1. low-density amorphous InGaZnO4 (5.53 g/cm³), Ga atom (bonded to 4 O; 3.95 Å from the defect) at an O vacancy (charge +2; the missing O was bonded to 2 In and 1 Ga; nearest metals In at 2.2 Å, Ga at 2.3 Å, In at 2.4 Å, In at 3.3 Å and Ga at 3.6 Å): HSE06 on r²SCAN geometries (remark: such values missed their lab check; a learned potential made the glass; the sign means little, as η is near 1) quadrupole coupling C_Q of ⁷¹Ga -10.7 MHz